Calculated properties

Q: What does r2SCAN give for a SrPt2B(11-22) slab (P6_222)?
A: The γ_surf is 1.15 J/m2.